rev-vdW-DF2 gives tetragonal CaSn2Cd3O6 [P4mm, No. 99] an E_form of -1.34 eV per atom.

r²SCAN+rVV10 gives molybdenum trioxide-II ((001) plane strained biaxially by -1%) a distance from molybdenum to the furthest atom in its first coordination sphere of 1.929 Å and a (001) out-of-plane strain of 1.458 %.

WC predicts that NbN [Cmcm] (on the lattice of MoN) has an electronic DOS in a window of about ±0.4 eV centered on the Fermi energy of 0.330 states/eV per atom.

optB86b-vdW gives AlSiGe2C3N [Pm] a calculated min. direct gap of 3.081 eV.